Simulation summary

Formula, System, Functional, Remark, Segregation energy from the same defect in bulk RhAl (negative if bound) [eV]
Al_i diffusion along the CsCl-type RhAl Σ5 (310)[001] symmetric tilt boundary, -, r²SCAN, not checked against measurements, -7.56
diffusion of the Al vacancy along the coincidence interface of RhAl(110) with O-terminated α-quartz SiO2(0001), "matched at 10:6 surface cells, rotated by 0°, SiO2 strained by 0.9% and -1.1%", r²SCAN, "this method missed its lab check; an idealized interface; metastable, as the host can rebuild around the defect", 1.16